Computed values

formula & space group & system & theory & remark & result \\
\hline
a free-standing (011) film of 8 cation layers cut from monoclinic (P21/c) HfO2 & - & with 4 H2O taken up on each face per 37 Å² cell & r2SCAN on r2SCAN+rVV10 geometries & the same calculation in r2SCAN+rVV10 missed its lab check & surface energy (mean of both faces, relative to the crystal and free H2O at 0 K) -0.54 J m-2; adsorption energy per H$_{2}$O relative to the bare film (negative if favorable) -1.332 eV \\
ruthenium(6$\bar{1}$$\bar{5}$0) slab & P6$_{3}$/mmc & miscut from (10$\bar{1}$0), no reconstruction, short first interlayer spacing on the terrace, lowest-energy step-edge termination (PBEsol), minimum coordination number 7 at Ru & PBEsol & not checked against measurements & surface energy 3.63 J m-2 \\
ruthenium aluminide & Pm$\bar{3}$m & (3 $\bar{1}$ 1) face, unreconstructed, vicinal to Al-ended (100), second lowest-energy edge termination in PBEsol at midway chemical potentials, whose least coordinated atom is Al with 4 neighbours, with 1 more Al atom per period than the crystal and its terraces would have & r2SCAN+rVV10 on rescaled PBEsol geometries & not checked against measurements & surface energy (chemical potentials midway between the pure elements' limits) 2.52 J m-2 \\
a free-standing (011) film of 8 cation layers cut from polar orthorhombic (Pca21) Hf0.5Zr0.5O2 & - & polar axis c, Hf and Zr in alternate planes, with 1 × (Cl⁻ added on the positive face and H⁺ added on the negative face) per 37 Å² cell & one-shot HSE06 on r2SCAN+rVV10 orbitals and geometries & not checked against measurements & surface energy (mean of both faces, relative to the crystal and free HCl at 0 K) 0.99 J m-2; E$_{form}$ from bulk monoclinic P21/c and free molecular HCl at 0 K 356.9 meV per cation; bulk energy difference ΔE, parent phase minus monoclinic (P21/c) phase 66.1 meV per cation \\
free-standing ($\bar{1}$11) slab of monoclinic (P21/c) ZrO$_{2}$ with 8 cation layers & - & lattice relaxed parallel to the surface, original as-cut areas, both faces bare & LDA on r2SCAN+rVV10 geometries & not checked against measurements & surface energy (mean of both faces) 1.21 J m-2; excess energy over the monoclinic bulk crystal (space group P21/c) 210.1 meV per cation; absolute value of the vacuum-level discontinuity across the film 0.00 eV \\
free-standing (01-11) film of 6 cation layers cut from hexagonal (P-3m1) La2O3 & - & indexed on a 3.9 × 3.9 × 6.1 Å cell, 2×1 cell, with 1 × (O replaced by 2 F) on each face per 55 Å² cell & one-shot HSE06 on r2SCAN+rVV10 orbitals and geometries & not checked against measurements & surface energy (mean of both faces, relative to the crystal and free HF and H2O at 0 K) -0.25 J m-2; energy relative to the bulk hexagonal (P-3m1) phase and free HF and H2O at 0 K -70.9 meV per cation; substitution energy per O replaced with 2 F, relative to the clean slab, with HF as reactant and H$_{2}$O as by-product (negative if exothermic) -3.152 eV; ionization potential change ΔI compared with the bare slab (bulk valence band top to vacuum level, both faces averaged) 0.69 eV \\
molybdenum & Im$\bar{3}$m & (3 2 $\bar{1}$) face, stepped surface with (110) terraces, unreconstructed & PBEsol & not checked against measurements & surface energy 3.36 J m-2 \\
free-standing wurtzite (P6_3mc) AlN(10$\bar{1}$0) slab with 6 cation layers & - & 2×1 in-plane cell, uptake of 2 HF per face per 31 Å² & PBEsol on r2SCAN+rVV10 geometries & not checked against measurements & surface energy (mean of both faces, relative to the crystal and free HF at 0 K) -1.17 J m-2; total energy referenced to the bulk P63mc wurtzite crystal and isolated HF molecules (T = 0 K) -187.2 meV per cation; adsorption energy per HF relative to the bare film (negative if favorable) -3.389 eV \\
HfSi & Pnma & (210) surface, outer planes as cut: Hf2/Hf2/Si2/Si2 at depths of 0.0/0.5/0.7/2.4 Å, axes: 6.9 × 3.8 × 5.2 Å & rev-vdW-DF2 & not checked against measurements & surface energy (at mid-range chemical potentials) 3.01 J m-2; surface energy (Si-poor limit) 2.77 J m-2; surface energy (Si-rich limit) 3.25 J m-2 \\
(001) slab in vacuum with 5 cation layers cleaved from bulk α-PbO$_{2}$-type TiO$_{2}$ (space group Pbcn) & - & indexed with a = 4.5 Å, b = 5.5 Å, c = 4.9 Å, no adsorbates & r2SCAN+rVV10 & not checked against measurements & surface energy (mean of both faces) 1.58 J m-2; absolute value of the vacuum-level discontinuity across the film 0.00 eV \\
a free-standing (111) film of 3 cation layers cut from cubic (fluorite, Fm-3m) CeO2 & - & bare & one-shot HSE06 on r2SCAN+rVV10 orbitals and geometries & not checked against measurements & surface energy (mean of both faces) 0.81 J m-2; energy relative to the bulk cubic (fluorite, Fm-3m) phase 428.7 meV per cation \\
free-standing wurtzite (P6_3mc) ZnO(11$\bar{2}$0) slab with 5 cation layers & - & nothing adsorbed on either face & PBEsol on r2SCAN+rVV10 geometries & not checked against measurements & surface energy (mean of both faces) 1.05 J m-2; ΔE vs. bulk WZ (P63mc) 382.3 meV per cation; absolute value of the vacuum-level discontinuity across the film 0.00 eV \\
dinickel silicide(101) slab & Pnma & outer planes as cut: Si/Ni/Ni/Si at depths of 0.0/0.3/1.1/1.4 Å, axes: 5.0 × 3.7 × 7.0 Å & r2SCAN+rVV10//rev-vdW-DF2 & not checked against measurements & surface energy (at mid-range chemical potentials) 2.74 J m-2 \\
freestanding (01$\bar{1}$2)-oriented α-Al$_{2}$O$_{3}$ (corundum structure, R$\bar{3}$c) film 8 cation layers thick & - & indexed with a = 4.8 Å, b = 4.8 Å, c = 13.0 Å, coverage of 3 H$_{2}$O per 24 Å² on each surface & one-shot HSE06 on r2SCAN+rVV10 orbitals and geometries & the same calculation in r2SCAN+rVV10 missed its lab check & surface energy (mean of both faces, relative to the crystal and free H2O at 0 K) -0.41 J m-2; adsorption energy per H$_{2}$O relative to the bare film (negative if favorable) -1.121 eV \\
vanadium disilicide(11$\bar{2}$1) slab & P6$_{2}$22 & outer planes as cut: VSi2/Si/VSi/VSi2 at depths of 0.0/1.4/1.5/1.8 Å & rev-vdW-DF2 & not checked against measurements & surface energy 2.74 J m-2 \\
rhodium metal(501) slab & Fm$\bar{3}$m & stepped surface with (100) terraces, unreconstructed & RPBE on rescaled PBEsol geometries & not checked against measurements & surface energy 2.26 J m-2 \\